First-principles data

Within HSE, the Ag$_{Hf}$ defect in m-HfO$_{2}$ (spin state with total moment 0 μB for defect charge -1 and 1 μB for defect charge -2) (remark: such values missed their lab check) is found to have a luminescence band width at 0 K for capture of an electron by the defect with charge -1 of 0.53 eV.